harmonic transition-state theory on optB88-vdW//rev-vdW-DF2 run on bond-breaking step N2H4* → NH2NH* + hydrogen adatom on molybdenum (321) with a preadsorbed CH2CHCH2 density of 2.7 nm⁻², lateral cell area: 1.11 nm² (remark: the same calculation in rev-vdW-DF2 missed its lab check on clean surfaces' barriers; any barrier to entering the layer is left out) finished: log₁₀ of the reaction probability per gas-surface collision at 300 °C, without blocking by the layer = 0.0
harmonic transition-state theory on r²SCAN+rVV10//rev-vdW-DF2 run on reaction Ir(MeCp)(chd)* → Ir(chd)* + (MeCp)* on Ir(211) precovered with 7.7 NH per nm², 1.82 nm² cell, chd: 1,3-cyclohexadiene (remark: the same calculation in rev-vdW-DF2 missed its lab check on clean surfaces' barriers; the barrier may be far too high, as the path may not begin at the reactant's lowest pose; may be too fast, as any rise to the separated fragments isn't counted) finished: log₁₀ of the reaction probability per gas-surface collision at 300 °C, without blocking by the layer = 0.0
harmonic transition-state theory on optB88-vdW//rev-vdW-DF2 run on the reaction CH3CH(CH3)OH* → CH3CH(CH3)O* + H* on Ru(0001) precovered with 1.9 chd per nm², 1.59 nm² cell, chd: 1,3-cyclohexadiene (remark: the same calculation in rev-vdW-DF2 missed its lab check on clean surfaces' barriers; any barrier to entering the layer is left out; may be too fast, as any rise to the separated fragments isn't counted) finished: log₁₀ of the reaction probability per gas-surface collision at 300 °C, without blocking by the layer = -0.1